## MgTiS3 (P1)
r2SCAN meta-GGA results
lattice constant a: 3.533 Å
lattice constant b: 6.122 Å
lattice constant c: 9.426 Å
density: 2.794 g/cm³
mean distance to the nearest neighbour: 2.371 Å
shortest distance from Mg to its first shell of neighbours: 2.460 Å

## La2ZnTi3O10 (I-4m2), +0.8% biaxial strain in the (110) plane
DFT (PBE) results
strain normal to the (110) plane: -0.589 %